Computed values

With HSE06, we obtain for K₂SCl₆ (C2/m) (remark: without LO-TO splitting) a maximum zone-center phonon frequency (no LO-TO splitting) of 353 cm^-1.

Calculations on K₂CdZrO₄ (I4̄) with r2SCAN+D3(BJ)-ATM (remark: doubtful) yield a directionally averaged hole effective mass (harmonic mean) of 3.028 m_0.

With PBEsol+D3, we obtain for NaK₂AgO₂ (I4/mmm) (remark: doubtful: it includes the strain energy of another functional's geometry) a formation enthalpy of -1.00 eV atom⁻¹.

Calculations on HfW₂MoSi₄ (Pm) with r2SCAN+SOC yield an average DOS within approximately ±0.2 eV of the Fermi level of 0.412 states/eV per atom.

Calculations on BaMgS₂O₈ (R3̄) (+2.4% isotropic strain within the (101̄0) plane) with r²SCAN (remark: without LO-TO splitting) yield a maximum zone-center phonon frequency (no LO-TO splitting) of 1158 cm^-1.

With WC, we obtain for ScAlGe (Cmcm) a formation enthalpy of -0.64 eV atom⁻¹.

With PBEsol+D3(BJ), we obtain for InGa₃Al₂Sb₆ (C222) (remark: doubtful: it includes the strain energy of another functional's geometry) a formation enthalpy of -0.03 eV atom⁻¹.

Calculations on KCd₂InTe₂Se₂ (Fmm2) with MS1 yield a volume of 34.9 Å³/atom.

Calculations on InAl₂P₂Sb (Cm) (+2.4% [100] uniaxial strain) with HSE06 yield a calculated bandgap energy of 1.59 eV.

Calculations on SrAlInSnO₆ (R3) (-1% isotropic strain within the (112̄0) plane) with HSE06+BSE yield an index of refraction at 589 nm (excitons included) of 1.947.

With r²SCAN, we obtain for hexagonal BaI₂ a unit cell dimension a of 9.223 Å, a unit-cell parameter c of 5.220 Å, a ρ_calc of 5.067 g/cm^3 and a mean nearest-neighbour distance of 3.577 Å. Experiment gives BaI2 (P-62m) a = 9.147, c = 5.173 Å (anti-Fe2P type, powder, high-pressure form). Experiment gives BaI2 (C23, Pnma) a density of 5.15 g/cm³.

Calculations on LaLuNb₂S₈ (I4̄) with PBEsol yield a CBM effective mass of 1.16 m_0.

Calculations on Al₇P₄Sb₂As (P1) with r2SCAN+SOC (remark: doubtful) yield a CBM effective mass of 0.32 m_0.

Calculations on ZrTiPd₂Si₄ (P4mm) with HSE06 yield a calculated bandgap energy of 0.00 eV.

Calculations on ScHfAl₄ (F4̄3m) with PBEsol yield a Poisson's ratio (Hill) of 0.174, an isotropic aggregate V_P of 6.574 km/s, a transverse elastic wave velocity in the polycrystal of 4.131 km/s and an elastic-constant Debye temperature T_D of 523.8 K.

Calculations on GaAlN2 (P3m1) with SCAN yield a calculated bandgap energy of 3.47 eV.